At the DFT (LDA) level, V_P× (site 3 of 3) in Al₂Ga₂P₃As (space group Pm) (relative to the pure elements, supercell of 32 atoms) (remark: doubtful: it includes the strain energy of another functional's geometry) shows an E_f of 3.89 eV.

According to DFT-r2SCAN, Cu_V in orthorhombic vanadium pentoxide (space group Pmmn) (1 out of 8) has a net magnetic moment of the simulation cell (spin only) of 2 μB and a largest atomic spin magnetic moment of 1.370 μB.

According to PBEsol+DMFT, SnRh₂Cr (space group I4/mmm) has a largest screened d-shell local moment in the paramagnetic phase of 3.289 μB and a maximum instantaneous local moment of a d shell of 3.570 μB.

According to SevenNet-l3i5 (machine-learned potential), Al_Ti× in Al₆TiSc (space group P4/mmm) (relative to the pure elements, supercell of 64 atoms) has an E_f of 1.93 eV.

At the DFT-r2SCAN level, Rh2AgAu3Zn6 (space group I4mm) shows an atomic volume of 14.8 Å3/atom.

At the MS0 level, Sc_Ta (14-fold site) in Al₃Ta₅ (space group Fmmm) (1 out of 20) shows a mean density of states in a window of roughly ±0.4 eV centred on EF of 0.517 states/eV per atom.

According to HSE06+D3, a free-standing 2D crystal of tellurium trioxide (space group C2/m) (N = 3 layers) has a computed Eg^dir of 4.572 eV and a hole effective mass (harmonic mean over directions) of 4.602 m_e.

According to DFT-PBEsol, C substituting for N (site 3 of 5) in InGa5N5Sb (space group P3m1) (1 in 15) has a mean density of states in a window of roughly ±0.4 eV centred on EF of 0.158 states/eV per atom.

According to DFT-PBEsol, thortveitite (scandium disilicate) has a mean high-frequency relative permittivity of 3.596 and a long-wavelength index of refraction (isotropic average) of 1.896. As measured, it has a refractive index of 1.756 (thortveitite, single crystal, at 589 nm, least principal value).

At the SCAN+rVV10 level, V_H× in ScNaCs₂H₆ (space group Fm3̄m) (40-atom host supercell) (remark: doubtful: the cell isn't fully relaxed) shows a computed largest energy gap near the Fermi level of 2.637 eV and a computed energy separation between the highest filled and lowest empty states of 0.469 eV.

At the DFT-r2SCAN level, As_N (site 3 of 4) in Ga₃N₂P (space group Cm) (1 out of 12) shows a cell length a of 12.84 angstrom, a b-axis length of 3.451 angstrom, a cell parameter along the c axis of 8.162 angstrom, an average distance from the dopant site to its 4 nearest neighbors of 2.329 angstrom and a volumetric strain based on volume per atom of 4.255 %.

According to rev-vdW-DF2, a neutral Hf-on-Cu antisite in HfTiNi2Cu2Ga2 (space group P-4m2) (32-atom cell) has a mean density of states in a window of roughly ±0.4 eV centred on EF of 0.449 states/eV per atom.

According to r2SCAN+D3(BJ), P_Te (site 3 of 3) in Hf₄S₄SeTe₃ (space group P1) (1 out of 6) has a substitutional energy of 0.98 eV.

At the DFT-PBEsol level, Bi₂Pt₃Se₂ (space group I2₁3) shows a mean density of states in a window of roughly ±0.4 eV centred on EF of 0.256 states/eV per atom.

At the WC level, the CrMoW₂N₄ (112̄0) surface (space group P6̄m2) (film 5.6 angstroms in thickness) shows a work function φ of 4.13 eV.

At the MACE-MPA-0 (machine-learned potential) level, Ru₅TiSi₄ (space group P4/mmm) shows a VRH shear modulus G of 116.9 GPa, a VRH-averaged elastic modulus E of 308.4 GPa, an elastic constant C11 of 510.8 GPa, an elastic constant C12 of 174.3 GPa, an elastic constant C13 of 175.8 GPa and an elastic constant C33 of 482.5 GPa.